Computed values

| formula | symmetry | method | remark | net magnetization [μB per atom] | lab value |
|---|---|---|---|---|---|
| Mo4N5 | P63mc | DFT-r2SCAN | - | 0.00 | - |
| ScHf2Ti6N11 | P-1 | DFT-r2SCAN | - | 0.00 | - |
| KZnAs | P4/nmm | DFT-r2SCAN | - | 0.00 | - |
| Zn5In4Ga4S17 | I-4 | r2SCAN+rVV10 | - | 0.00 | - |
| Sr5Pt2Ag2Sb4Cl2 | R-3m | DFT-r2SCAN | - | 0.00 | - |
| (AsH3)(As4S4) | P1 | r2SCAN+rVV10 | - | 0.00 | - |
| Cu7Zr16N16Se12 | Pm | DFT-r2SCAN | - | 0.00 | - |
| LiThCu4 | Cmmm | DFT-r2SCAN | - | 0.00 | - |
| Zr5Tl4C4 | P-3m1 | DFT-r2SCAN | - | 0.00 | - |
| alpha-Mg2V2O7 | - | DFT-HSE06 | - | 0.00 | - |
| YBO3 | R-3c | r2SCAN+rVV10 | - | 0.00 | - |
| Mn5Ge2 | Ibam | DFT-r2SCAN | the magnetic order is undecided | 0.36 | Mn5Ge2 (κ, low-temperature phase): saturation moment per atom 0.14 μB (100 K, N-type ferrimagnet, compensation point 395 K) |